Calculated properties

| Crystal | System | Method | Remark | Core-level Mo 3d5/2 binding energy (from the Fermi level, calibrated to one measured line) [eV] | Core-level Mo 3d5/2 binding-energy shift (relative to the substrate's own line) [eV] |
|---|---|---|---|---|---|
| bare Mo(110) | Mo atom (in MoO2; bonded to 2 O, and to 4 Mo of the surface) of the adsorbed product of the step MoO2Cl* → MoO2* + Cl* (earlier: MoO2Cl2 dissociates at its bond to Cl), coverage 0.89 per nm² | PBEsol ΔSCF on r2SCAN+rVV10 geometries | its lab check passed, but had no case like this; the product may have lower forms; less sure for a transition metal in a compound | 227.90 | 0.00 |